First-principles data

Task: estimate the LDA result for Li$_{2}$IrZn (F-43m, No. 216).
Answer: net magnetic moment μ 0.00 μB/atom

Q: What does r2SCAN give for Ti$_{2}$TaN$_{3}$ (Immm, No. 71)?
A: The net magnetic moment μ is 0.00 μB/atom.

Task: estimate the HSE06 result for Li4MoO5 (P-1).
Answer: net magnetic moment μ 0.00 μB/atom

Task: estimate the r2SCAN result for NbMo2N (P4/nmm).
Answer: net magnetic moment μ 0.00 μB/atom

Q: What does r2SCAN give for ThPtAu (P-6m2, No. 187)?
A: The net magnetic moment μ is 0.00 μB/atom.

Q: What does r2SCAN give for LaPt$_{3}$Al$_{2}$ (P6/mmm, No. 191)?
A: The net magnetic moment μ is 0.00 μB/atom.

Q: What does r2SCAN give for B2 ScRu?
A: The net magnetic moment μ is 0.00 μB/atom.

Task: estimate the PBE0 result for BaPbBr3Cl (Pmc21).
Answer: net magnetic moment μ 0.00 μB/atom